## hydroxylated α-cristobalite SiO2(101) (single silanols, 4.9 OH/nm²), band of the O-H stretch of weakly hydrogen-bonded OH bonded to Si (one mode per cell) at the reacting site before the step O-MoOCl3* + H2S → O-MoOCl2(SH)* + HCl (earlier: MoOCl4 binds at O-H and loses Cl as HCl), 1.6 nm² cell
rev-vdW-DF2 results
remark: not checked against measurements
IIR per cell (E ⊥ surface): 38 km/mol

## H/Si(110) (H-capped everywhere but the reacting site), band of the antisymmetric deformation of GeH3 bonded to Ge (2 modes per cell) at the reacting site after the step Ge2H6(g) → Ge2H5* + H* (at two bonded surface atoms (bare Si and bare Si)), 1.3 nm² cell
rev-vdW-DF2 results
remark: not checked against measurements; the product may have lower forms
IIR per cell (E ⊥ surface): 22 km/mol

## β-Si3N4(0001) with NH2 and NH coverages of 6.0 and 6.0 nm⁻², band of the antisymmetric Si-N stretch of N bonded to Hf and two Si (one mode per cell) at the reacting site after the step N-HfCl(NH2)2* + NH3 → N-Hf(NH2)3* + HCl (earlier: HfCl4 binds at N-H and loses Cl as HCl, then NH3 replaces the grafted group's Cl with NH2, releasing HCl (twice)), 1.5 nm² cell
rev-vdW-DF2 results
remark: not checked against measurements; the product may have lower forms
IIR per cell (E ⊥ surface): 64 km/mol

## hydroxylated monoclinic HfO2(-111), with 2.3 terminal OH and 2.3 bridging OH per nm², band of the twist of CH2 bonded to two C (mixed with the twist of CH2 bonded to C and Si; one mode per cell) at the reacting site after the step O-H* + Si(nPr)Cl3 → O-Si(nPr)Cl2* + HCl, 1.3 nm² cell
PBEsol results
remark: not checked against measurements; the product may have lower forms; rough, from few k-points
sum of the two in-plane components of the infrared intensity per cell: 1.6 km/mol

## amorphous InGaZnO4 with 6.9 OH per nm², band of the symmetric Si-Cl stretch of Cl bonded to Si (mixed with the Si-Si stretch of Si bonded to three Cl and Si; the highest in wavenumber of 3 such; one mode per cell) at the reacting site before the step O-Si(SiCl3)Cl2* + H2O → O-Si(SiCl3)Cl(OH)* + HCl (earlier: Si2Cl6 binds at O-H and loses Cl as HCl; SiCl3 = trichlorosilyl), 1.2 nm² cell
rev-vdW-DF2 results
remark: not checked against measurements; one small patch, and a learned potential made the glass
IIR per cell (E ⊥ surface): 3.7 km/mol